{"formula": "V_O+H near the SiO2/4H-SiC polar-face interfaces", "case": "3.1 Å into a-SiO2 from interface 1, SiO2/4H-SiC(0001) (Si face)", "xc": "r²SCAN", "remark": "one site in one model; the same calculation in HSE06 missed its lab check", "transition level above valence band of 4H-SiC (+1/0) [eV]": 2.02}